Computed values

- Ti4MoRu3 (space group P4/mmm, #123), Nb substitutional on Ti (next to 8 Ru), site fraction 1/16: r²SCAN lattice parameter a 3.083 angstrom, unit cell dimension c 12.48 angstrom, average bond length at the dopant site (8 nearest neighbors) 2.673 angstrom, atomic volume change ΔΩ/Ω0 0.624 %
- Nb2RuCo3 (space group P6_3/mmc, #194), Pd substitutional on Ru, site fraction 1/6: r²SCAN lattice parameter a 4.760 angstrom, unit cell dimension c 8.316 angstrom, average bond length at the dopant site (6 nearest neighbors) 2.521 angstrom, atomic volume change ΔΩ/Ω0 0.703 %
- ordered Cd0.5Zn0.5Se (space group I-42d, #122), Sb substitutional on Se, site fraction 1/16: r²SCAN lattice parameter a 5.907 angstrom, unit cell dimension c 11.88 angstrom, average bond length at the dopant site (4 nearest neighbors) 2.675 angstrom, atomic volume change ΔΩ/Ω0 1.298 %
- cubic AlN (space group F-43m, #216), Co substitutional on Al, 6.25% Co doping: r²SCAN lattice parameter a 4.376 angstrom, average bond length at the dopant site (4 nearest neighbors) 1.944 angstrom, atomic volume change ΔΩ/Ω0 0.442 %